Computed values

PBEsol on HSE06 geometries gives Sc on Hf's site in HfO2 (Pca21) (charge +1, spin 1, about C1 symmetry, nucleus: Sc with 7 O at 2.08 to 2.28 Å, part of the defect, 2.15 Å from the atom with the most spin) (remark: a lower, rearranged state exists; the electron may be partly the host's own) a net spin on the atom (in its Voronoi cell) of -0.017 electrons.